Simulation summary

Formula; Space group; Case; Theory; Result
ordered Hg₀.₅Zn₀.₅S (010) surface; No. 33; 15.9-Å-thick slab; PBEsol; electron affinity χ 4.62 eV
BaScZn₂ (110) surface; No. 123; 10.0-Å-thick slab; PBEsol; electronic DOS in a window of about ±0.2 eV centered on the Fermi energy 0.848 states/eV per atom
Ta₂CrMo₂Fe; No. 12; -; PBEsol; mean atomic volume 14.9 A^3/atom
Pd₆AuZn; No. 123; neutral Pd vacancy (V_Pd) (next to 2 Au, 8 Pd and 2 Zn), supercell of 32 atoms; HSE06; electronic DOS in a window of about ±0.4 eV centered on the Fermi energy 0.535 states/eV per atom
delta-hafnium(III) nitride; -; Lu substitutional on Hf (Lu_Hf), substitution level 1/27; PET-OMAD-S (machine-learned potential); energy of substitution 0.29 eV
Sc4Ag2CuAl; R-3m; (11-20) surface, 11.8 Å film; PBEsol; work function 3.74 eV
Hf₂Zr₂TiSe₁₀; No. 156; neutral antisite Ti on the Hf sublattice (Ti_Hf) (site 1 of 2), supercell of 45 atoms; HSE06+D3(BJ); "theoretical maximum gap around the Fermi energy 0.714 eV; theoretical energy gap between occupied and unoccupied states 0.714 eV"
ZrPtNi₄; No. 216; -; HISS; electronic DOS in a window of about ±0.4 eV centered on the Fermi energy 0.510 states/eV per atom